Calculated properties

According to DFT-r2SCAN, a Si dangling bond (backed by three Si, a model of the Pb1 centre) near the interface of interface between Si$_4$O$_5$N$_2$ and Si(001) (1.0 Å into the Si from interface 2, total charge +1, reaction: Si-H → H in one of that atom's back bonds) (remark: one path at one site in one model; the bonds that change differ from those named; the same calculation in HSE06 missed its lab check) has an energy of the transition state relative to the neutral passivated site alone and a hole at the valence edge of Si of 2.01 eV and an energy of the final state relative to the neutral passivated site alone and a hole at the valence edge of Si of 1.60 eV.